Simulation summary

With rev-vdW-DF2, we obtain for the reaction WBr* → W* + Br* on Si-terminated tetragonal WSi2(112) precovered with 14.5 Si per nm² (1.24 nm² cell) (remark: the barrier may be too high, as the path starts above the reactants' lowest state; the search may have missed a lower arrangement of the layer) a W-Br separation at the saddle point for the dissociating bond of 3.12 Å, an absolute value of the transition-state imaginary frequency, frozen slab of 18 cm⁻¹, a q$_{ads}$(TS), net Bader charge of -0.41 e and a ZPVE correction to the forward barrier height of 0.00 eV.